Within PBEsol+SOC, SrCuTeO<sub>6</sub> (No. 162) (remark: doubtful: it includes the strain energy of another functional's geometry) is found to have a total energy with respect to the P312-ordered phase of 231.7 meV atom⁻¹.
BaCuO<sub>6</sub>I (No. 162) was studied in BEEF-vdW (remark: doubtful: it includes the strain energy of another functional's geometry), where its total energy with respect to the P312-ordered phase equals 317.9 meV atom⁻¹.
Within r2SCAN, RbPtO<sub>6</sub>I (No. 162) (remark: doubtful) is found to have a total energy with respect to the P312-ordered phase of 303.1 meV atom⁻¹.
Within r2SCAN+D3(BJ), SnTiPtSe<sub>6</sub> (No. 163) is found to have a total energy with respect to the P312-ordered phase of -3.348 meV atom⁻¹.
CuPdAu<sub>7</sub> (No. 162) was studied in AM05 (remark: doubtful: it includes the strain energy of another functional's geometry), where its total energy with respect to the P312-ordered phase equals 8.108 meV atom⁻¹.
Within N12, KMoOsO6 (P-31m) (remark: doubtful: it includes the strain energy of another functional's geometry) is found to have a total energy with respect to the P312-ordered phase of -38.00 meV atom⁻¹.